DFT results

Compound	System	Functional	Remark	Impurity segregation energy from the most stable site in the iridium bulk (negative if the impurity is bound) [eV]
C interstitial at the asymmetric Σ27 (1 -4 1)/(-11 -4 5) grain boundary in fcc Ir (35.4° misorientation)	site at rank 3 of 148 in descending stability according to a machine-learned interatomic potential, solute atoms per area 1.06 nm⁻²	RPBE	not checked against measurements; the solute changed the boundary's structure	-2.09